Simulation summary

1. lanthanum copper oxysulfide (space group P4/nmm), temperature: 300, bands: hse06, carriers: holes, doping: 19: phonons at Γ and the response to a field (r2SCAN) DC dielectric constant specified in the AMSET settings 20.8, ħω_po 39 meV
2. Fr$_{2}$PoO$_{3}$ (space group P$\bar{1}$): DFT-r2SCAN density ρ 7.35 g/cm^3, formation energy with respect to competing phases 40 meV/atom
3. Ba$_{2}$TiPoO$_{6}$ (space group R$\bar{3}$): DFT-r2SCAN electronic part of the relative permittivity at the r²SCAN level 5.96
4. Na8PdBi7Sb2 (space group Pm): r2SCAN+rVV10 total magnetic moment per atom 0.00 μ_B/atom
5. Bi$_{2}$SeCl (space group R$\bar{3}$m), temperature: 300, doping: 20: DFT-r2SCAN electron conductivity effective mass m*$_{c}$ (n = 10²⁰ cm⁻³, T = 300 K) 0.33 mₑ, n-type N$_{v}$*K* at room temperature and a carrier density of 10²⁰ cm⁻³ 6.9, maximum n-type power factor along the best axis at room temperature (τ = 10 fs) 23.8 μW/(cm K²), transport effective mass of holes for p = 10²⁰ cm⁻³ at room temperature 0.40 mₑ, p-type Fermi surface complexity factor N$_{v}$*K* at 10²⁰ cm⁻³ and 300 K 6.4, doping-optimized p-type power factor along the most favorable axis at room temperature for a 10 fs scattering time 22.3 μW/(cm K²)
6. YbPd3S4 (space group Pm-3n): DFT-r2SCAN formation enthalpy -1.00 eV per atom
7. BaTl6Bi (space group Fm-3m): r2SCAN+rVV10 mean atomic volume 31.0 Å³/atom
8. zirconium titanate (space group Cmm2): r2SCAN, for one domain at 0 K abs(d$_{33}$) 11.0 pC/N